DFT results

| crystal | case | functional | remark | minimum O–Hf bond length [angstrom] | d_max(O–Hf) [angstrom] |
|---|---|---|---|---|---|
| amorphous HfO2 with 6.7 OH per nm² | surface O atom (bonded to 3 Hf; 3.9 Å below the adsorbate-free surface's top heavy atom) beside reacted GeCl4 (split into Cl3Ge (on O) and Cl (on Hf)), coverage 0.84 per nm² | r2SCAN+rVV10 | one small patch, and a learned potential made the glass; other products may be lower | 2.00 | 2.15 |